Q: What does AM05 give for cesium bisulfide [P2₁/m, No. 11]?
A: The lowest Γ-point phonon frequency excluding acoustic modes (imaginary reported as negative) is 24.53 cm-1.

Q: What does DFT-PBEsol give for BaP3 [C2/m]?
A: The lowest Γ-point phonon frequency excluding acoustic modes (imaginary reported as negative) is 64.65 cm-1.

Task: estimate the DFT-PBEsol result for ScSbF₆ [C2/m, No. 12] (in the unit cell of InSbF₆).
Answer: lowest Γ-point phonon frequency excluding acoustic modes (imaginary reported as negative) 34.14 cm-1, direction-averaged optical dielectric constant 2.608 and mean long-wavelength refractive index 1.615

Task: estimate the DFT-PBEsol result for Ag2SnSTe2 [Cmc21].
Answer: lowest Γ-point phonon frequency excluding acoustic modes (imaginary reported as negative) 24.72 cm-1, lattice thermal conductivity at 300 K, averaged over x, y and z 0.922 W/m·K and isotropic average of the lattice thermal conductivity tensor at 300 K in the absence of isotopic disorder 0.925 W/m·K

Task: estimate the DFT-r2SCAN result for ordered Cd₀.₅Hg₀.₅Se [Cm, No. 8] (under biaxial strain of +1.5% in the (001) plane, other dimensions fixed).
Answer: lowest Γ-point phonon frequency excluding acoustic modes (imaginary reported as negative) 21.67 cm-1

Q: What does r²SCAN+D3(BJ) give for iodine(I) bromide [P2₁/c, No. 14] (remark: doubtful: it relaxed to a cell whose proportions differ from the given one's by over 8%)?
A: The lowest Γ-point phonon frequency excluding acoustic modes (imaginary reported as negative) is 17.11 cm-1.

Task: estimate the DFT-r2SCAN result for MgAg₂SnS₄ [P-42m, No. 111] ((001)-plane biaxial strain: -3%).
Answer: lowest Γ-point phonon frequency excluding acoustic modes (imaginary reported as negative) 33.73 cm-1

Task: estimate the DFT-PBEsol result for AuSnBi [F-43m, No. 216].
Answer: lowest Γ-point phonon frequency excluding acoustic modes (imaginary reported as negative) 88.14 cm-1

Task: estimate the AM05 result for BaMg₃La₂ [P4/mmm, No. 123] (uniaxial strain ε = -4.5% along [110]).
Answer: lowest Γ-point phonon frequency excluding acoustic modes (imaginary reported as negative) 60.85 cm-1

Task: estimate the HSE12 result for Pt₂AuAl [P4/mmm, No. 123].
Answer: lowest Γ-point phonon frequency excluding acoustic modes (imaginary reported as negative) 95.81 cm-1

Task: estimate the DFT-PBEsol result for Al₂BP₂As [P3m1, No. 156] ((10-10)-plane biaxial strain: -1.5%).
Answer: lowest Γ-point phonon frequency excluding acoustic modes (imaginary reported as negative) 80.45 cm-1, lattice thermal conductivity at 300 K, averaged over x, y and z 38.60 W/m·K, in-plane (⊥ c) lattice thermal conductivity at 300 K 42.78 W/m·K, lattice thermal conductivity κ_L along c at 300 K 30.26 W/m·K and isotropic average of the lattice thermal conductivity tensor at 300 K in the absence of isotopic disorder 38.86 W/m·K

Q: What does r²SCAN+D3(BJ) give for Cs₂LiAuF₆ [I4/mmm, No. 139] (+2.25% [110]/[001] shear strain)?
A: The lowest Γ-point phonon frequency excluding acoustic modes (imaginary reported as negative) is 62.98 cm-1, the direction-averaged optical dielectric constant is 2.616 and the mean long-wavelength refractive index is 1.617.

Task: estimate the MACE-MPA-0 (machine-learned potential) result for Ta₂W₂Mo [I4mm, No. 107].
Answer: lowest Γ-point phonon frequency excluding acoustic modes (imaginary reported as negative) 91.48 cm-1

Q: What does DFT-r2SCAN give for cadmium tin nitride [I-42d, No. 122] (in the unit cell of CdGeN₂)?
A: The lowest Γ-point phonon frequency excluding acoustic modes (imaginary reported as negative) is 81.33 cm-1.

Q: What does MACE-MPA-0 (machine-learned potential) give for CaY₂SnO₆ [R3, No. 146] ((10-10)-plane biaxial strain: +1.5%)?
A: The lowest Γ-point phonon frequency excluding acoustic modes (imaginary reported as negative) is 134.3 cm-1.

Q: What does DFT-r2SCAN give for kesterite AZTS?
A: The lowest Γ-point phonon frequency excluding acoustic modes (imaginary reported as negative) is 32.26 cm-1, the lattice thermal conductivity at 300 K, averaged over x, y and z is 1.024 W/m·K, the in-plane (⊥ c) lattice thermal conductivity at 300 K is 1.040 W/m·K, the lattice thermal conductivity κ_L along c at 300 K is 0.993 W/m·K and the isotropic average of the lattice thermal conductivity tensor at 300 K in the absence of isotopic disorder is 1.027 W/m·K.

Q: What does DFT-r2SCAN give for ordered Rb₀.₅Li₀.₅GaS₂ [I-4, No. 82]?
A: The lowest Γ-point phonon frequency excluding acoustic modes (imaginary reported as negative) is 63.69 cm-1.

Q: What does DFT-PBEsol give for Zr₃Sn [P6₃/mmc, No. 194]?
A: The lowest Γ-point phonon frequency excluding acoustic modes (imaginary reported as negative) is 43.40 cm-1.

Task: estimate the DFT-PBEsol result for ordered Al₀.₅Ga₀.₅N [P-4m2, No. 115].
Answer: lowest Γ-point phonon frequency excluding acoustic modes (imaginary reported as negative) 161.0 cm-1, lattice thermal conductivity at 300 K, averaged over x, y and z 105.3 W/m·K, in-plane (⊥ c) lattice thermal conductivity at 300 K 122.9 W/m·K, lattice thermal conductivity κ_L along c at 300 K 70.13 W/m·K and isotropic average of the lattice thermal conductivity tensor at 300 K in the absence of isotopic disorder 113.0 W/m·K

Q: What does DFT-r2SCAN give for ordered Sc₀.₂₅In₀.₅Ga₀.₂₅N [C2/m, No. 12] ((010)-plane biaxial strain: +1.5%)?
A: The lowest Γ-point phonon frequency excluding acoustic modes (imaginary reported as negative) is -43.31 cm-1, the direction-averaged optical dielectric constant is 8.836 and the mean long-wavelength refractive index is 2.973.

Task: estimate the DFT-r2SCAN result for RbNaPtF₆ [P312, No. 149].
Answer: lowest Γ-point phonon frequency excluding acoustic modes (imaginary reported as negative) 44.75 cm-1

Task: estimate the DFT-HSE06 result for Zn₄LaCd [P4/mmm, No. 123].
Answer: lowest Γ-point phonon frequency excluding acoustic modes (imaginary reported as negative) 49.92 cm-1

Q: What does MACE-MPA-0 (machine-learned potential) give for ScZrIn [I4mm, No. 107] (remark: doubtful: it relaxed to a cell whose proportions differ from the given one's by over 8%)?
A: The lowest Γ-point phonon frequency excluding acoustic modes (imaginary reported as negative) is 103.3 cm-1.

Q: What does DFT-PBEsol give for Li2AgBiBr6 [R3] (+3% biaxial strain in the (0001) plane)?
A: The lowest Γ-point phonon frequency excluding acoustic modes (imaginary reported as negative) is 38.04 cm-1, the direction-averaged optical dielectric constant is 5.000, the mean long-wavelength refractive index is 2.236 and the birefringence n_∥ − n_⊥ relative to the optic axis is -0.010.

Task: estimate the DFT-r2SCAN result for tungsten triselenide [Pm-3m, No. 221] (remark: doubtful).
Answer: lowest Γ-point phonon frequency excluding acoustic modes (imaginary reported as negative) -73.86 cm-1

Task: estimate the MACE-MPA-0 (machine-learned potential) result for ordered Cd₀.₂₅Hg₀.₅Mg₀.₂₅S [Cm, No. 8].
Answer: lowest Γ-point phonon frequency excluding acoustic modes (imaginary reported as negative) 27.19 cm-1

Task: estimate the MACE-MPA-0+D3(BJ) (machine-learned potential) result for ThSe₂Cl₂ [C2/m, No. 12].
Answer: lowest Γ-point phonon frequency excluding acoustic modes (imaginary reported as negative) 50.68 cm-1

Q: What does MACE-MPA-0 (machine-learned potential) give for ScAgSSe [Cm, No. 8] ((010)-plane biaxial strain: -1%)?
A: The lowest Γ-point phonon frequency excluding acoustic modes (imaginary reported as negative) is 58.42 cm-1.

Q: What does DFT-r2SCAN give for CdZn₂Se₃ [Imm2, No. 44]?
A: The lowest Γ-point phonon frequency excluding acoustic modes (imaginary reported as negative) is 51.23 cm-1, the lattice thermal conductivity at 300 K, averaged over x, y and z is 7.756 W/m·K and the isotropic average of the lattice thermal conductivity tensor at 300 K in the absence of isotopic disorder is 7.976 W/m·K.

Task: estimate the DFT-PBEsol result for Al₂WO₆ [P-31m, No. 162].
Answer: lowest Γ-point phonon frequency excluding acoustic modes (imaginary reported as negative) 260.1 cm-1, direction-averaged optical dielectric constant 5.308, mean long-wavelength refractive index 2.304 and birefringence n_∥ − n_⊥ relative to the optic axis 0.195

Task: estimate the DFT-r2SCAN result for Cu₅InF₈ [I-4, No. 82].
Answer: lowest Γ-point phonon frequency excluding acoustic modes (imaginary reported as negative) -75.22 cm-1

Q: What does DFT-r2SCAN give for diindium sulfide [R-3m, No. 166]?
A: The lowest Γ-point phonon frequency excluding acoustic modes (imaginary reported as negative) is 42.77 cm-1.